Simulation summary

We ran GGA-PBEsol on NbMn8Co3 (P3m1) and found that its volume is 11.1 Å³/atom.
When Pb₃TaSn₂O₉ (P3̄m1, No. 164) is calculated with MACE-MPA-0 (machine-learned potential), the volume is 14.2 Å³/atom.